ordered AlP$_{0.75}$As$_{0.25}$ [Amm2], (001)-plane biaxial strain: -3.6% | PW91 | strain energy: 23.04 meV atom⁻¹ | mean in-plane normal stress in the tension-positive convention: -4.969 GPa
rocksalt LiCl, (001)-plane biaxial strain: +1% | DFT-r2SCAN | strain energy: 0.427 meV atom⁻¹ | mean in-plane normal stress in the tension-positive convention: 0.556 GPa
C, two-dimensional structure, +4.8% in-plane uniaxial strain perpendicular to the shortest lattice vector | DFT-PBEsol | strain energy: 59.88 meV atom⁻¹ | in-plane uniaxial stress (+ tensile, − compressive): 14.81 N/m
ordered Cd$_{0.5}$Zn$_{0.5}$Te [P-4m2], uniaxial [001] strain of +0.8% | Stillinger-Weber (force field) | strain energy: 0.272 meV atom⁻¹ | stress along the uniaxial loading direction (positive for tension): 0.353 GPa
Na2TaBiO6 [P4/mmm], +2% uniaxial strain along [100], other dimensions held | MACE-MPA-0 (machine-learned potential) | strain energy: 4.873 meV atom⁻¹ | stress along the uniaxial loading direction (positive for tension): 5.485 GPa
Ti3Pt2NiGe3 [I-4m2], +1.2% biaxial strain in the (001) plane | PET-OMat-S (machine-learned potential) | strain energy: 2.898 meV atom⁻¹ | mean in-plane normal stress in the tension-positive convention: 2.263 GPa
Li$_{2}$TaNbO$_{6}$ [R-3], (0001)-plane biaxial strain: +2% | DFT-PBEsol | strain energy: 5.690 meV atom⁻¹ | mean in-plane normal stress in the tension-positive convention: 4.632 GPa
L11 NiCu [R-3m], uniaxial [0001] strain of -1.5% | PET-OMat-S (machine-learned potential) | strain energy: 2.261 meV atom⁻¹ | stress along the uniaxial loading direction (positive for tension): -4.364 GPa